First-principles data

F₆Mn₂Sr (No. 162) by r2SCAN+U -> one-dimensional rms displacement of Sr atoms at 298 K 0.104 angstrom, one-dimensional rms displacement of Mn atoms at 298 K 0.106 angstrom, one-dimensional rms displacement of F atoms at 298 K 0.138 angstrom
Al₂CaP₂ (No. 194) by DFT-r2SCAN -> one-dimensional rms displacement of Ca atoms at 298 K 0.089 angstrom, one-dimensional rms displacement of Al atoms at 298 K 0.087 angstrom, one-dimensional rms displacement of P atoms at 298 K 0.082 angstrom
MgO₅Se₂ (No. 60) by DFT-r2SCAN -> one-dimensional rms displacement of Mg atoms at 298 K 0.086 angstrom, one-dimensional rms displacement of Se atoms at 298 K 0.083 angstrom, one-dimensional rms displacement of O atoms at 298 K 0.106 angstrom
Ca4MgSe5 (R-3m) by r2SCAN+rVV10 -> one-dimensional rms displacement of Ca atoms at 298 K 0.093 angstrom, one-dimensional rms displacement of Mg atoms at 298 K 0.113 angstrom, one-dimensional rms displacement of Se atoms at 298 K 0.089 angstrom
CaSr₂Te₃ (No. 164) by r2SCAN+rVV10 -> one-dimensional rms displacement of Sr atoms at 298 K 0.106 angstrom, one-dimensional rms displacement of Ca atoms at 298 K 0.111 angstrom, one-dimensional rms displacement of Te atoms at 298 K 0.103 angstrom
Ni2V2O7 (P21/c) by r2SCAN+U -> one-dimensional rms displacement of Ni atoms at 298 K 0.070 angstrom, one-dimensional rms displacement of V atoms at 298 K 0.065 angstrom, one-dimensional rms displacement of O atoms at 298 K 0.085 angstrom
TaZn₂ (No. 194) by DFT-r2SCAN -> one-dimensional rms displacement of Ta atoms at 298 K 0.058 angstrom, one-dimensional rms displacement of Zn atoms at 298 K 0.071 angstrom
K6MgBr8 (Fm-3m) by r2SCAN+rVV10 -> one-dimensional rms displacement of K atoms at 298 K 0.167 angstrom, one-dimensional rms displacement of Mg atoms at 298 K 0.145 angstrom, one-dimensional rms displacement of Br atoms at 298 K 0.155 angstrom